Computed values

With r2SCAN, we obtain for substitutional Ti–V_Ni pair diffusion along the Σ3 (112)[1-10] symmetric tilt grain boundary in CsCl-type NiAl (remark: not checked against measurements; may depend on the cell's width) an E_seg relative to the same defect in bulk NiAl (negative = bound) of -0.69 eV.